{"formula": "wurtzite AlN with Mg on 25% of the cation sites and Zr on 25% of the cation sites", "case": "stress-free, one quasi-random Al24Mg12Zr12N48 cell, single domain", "xc": "HSE06", "remark": "not checked against measurements", "piezoelectric constant e33 [C/m²]": 3.27, "piezoelectric constant e31 [C/m²]": -0.71, "piezoelectric constant e15 [C/m²]": -0.24, "piezoelectric constant e31,f of a clamped film [C/m²]": -3.29}
{"formula": "AlN (wurtzite), O content 6.25% of anion sites, compensating cation vacancies 2.08% of cation sites", "case": "(0001) film at +3% biaxial strain, Al47N45O3 cell, single domain", "xc": "r2SCAN+rVV10", "remark": "not checked against measurements", "piezoelectric constant e33 [C/m²]": 2.14, "piezoelectric constant e31 [C/m²]": -0.54, "piezoelectric constant e15 [C/m²]": -0.13, "piezoelectric constant e31,f of a clamped film [C/m²]": -1.35}